{"compound": "amorphous Si3N4 with surface densities of 4.3 NH2 and 4.3 NH per nm²", "system": "reaction [C2F3O2]* + HfCp(NMe2)3 → NMe2* + [C2F3O2]Hf(C5H5)(NMe2)2 (HfCp(NMe2)3 = (cyclopentadienyl)tris(dimethylamido)hafnium) at a full inhibitor layer of CF3COOH (bound by CF3COOH + NH2* → C2O2F3* + NH3; 3.4 per nm²), A = 1.16 nm², P = 10 Pa", "method": "transition-state theory on ωB97M-V//r2SCAN+rVV10", "remark": "not checked against measurements; a higher saddle may lie on the way; its edge-sharing tetrahedra may be unusually reactive; one patch of a glass that a learned potential made; the slab has a lower form; with estimated vibrations", "log10(r_net / s⁻¹) per site at 150 °C, competing reactions neglected": -28.9, "log10(r_net / s⁻¹) per site at 250 °C, competing reactions neglected": -24.2, "log10(r_net / s⁻¹) per site at 350 °C, competing reactions neglected": -21.0}
{"compound": "gas-phase reaction Zr(OMe)4(py) → Zr(OMe)4 + pyridine", "system": "py: pyridine", "method": "a collision-limit estimate on PBE0-D3(BJ)", "remark": "not checked against measurements", "log10 k_∞ (s⁻¹), upper bound, 200 °C": 11.9, "log10 k_∞ (s⁻¹), upper bound, 300 °C": 13.0}
{"compound": "amorphous InGaZnO4", "system": "O atom (bonded to 1 In, 1 Ga and 1 Zn; 3.65 Å from the defect) at interstitial H (charge +1; as a hydroxyl; nearest metals Ga at 2.4 Å, Ga at 2.6 Å, In at 2.7 Å, In at 2.8 Å and In at 2.8 Å)", "method": "HSE06 on r2SCAN geometries", "remark": "such values missed their lab check; a learned potential made the glass", "¹⁷O quadrupolar coupling constant C_Q [MHz]": 5.62}
{"compound": "detachment of acac from SiH2 in SiH2OC(CH3)(CHC(CH3)(O))* on Ru(0001), with both fragments remaining adsorbed", "system": "acac: acetylacetonate", "method": "optB88-vdW//rev-vdW-DF2", "remark": "not checked against measurements", "ΔE of reaction with adsorbates at infinite separation [eV]": 0.03}